Computed values

DFT (LDA) gives substitutional Se on the As site in Ga2In2AsSb3 (P3m1) (sublattice concentration 1/4) (remark: doubtful) a net spin moment of the cell of 0.371 μB and a largest spin moment on one atom of 0.051 μB.
DFT (r2SCAN) predicts that substitutional O on the F site (5-fold site) in TlFr4F5 (I4) (sublattice concentration 1/15) has a net spin moment of the cell of 1 μB and a largest spin moment on one atom of 0.519 μB.